Formula & Space group & Functional & Electron occupation of the 2p subshell per oxygen atom & Centre of gravity of the occupied O 2p states with respect to the top of the valence band [eV] \\
\hline
CaFeV(P$_2$O$_7$)$_2$ & P1, No. 1 & r2SCAN+U & 5.1 & -4.52 \\